CaInVF6 (P312), uniaxial ε_[0001] = -2.25%, ε_⊥ = 0 | r²SCAN+rVV10 | largest spin moment on one atom: 1.644 μB
PdP2 (C2/c), uniaxial ε_[001] = -2.4%, ε_⊥ = 0 | PBEsol | energy relative to the unstrained cell: 11.41 meV/atom | uniaxial stress, positive in tension: -9.457 GPa